Formula & Space group & Theory & Result \\
\hline
Ga$_4$InBN$_6$ & No. 8 & DFT (PBEsol) & CBM effective mass 0.19 m₀ \\
Bi1 O6 Sc2 Ti1 & R3 & DFT (PBEsol) & lowest zone-center optical phonon frequency (negative if imaginary) 88.12 cm^-1 \\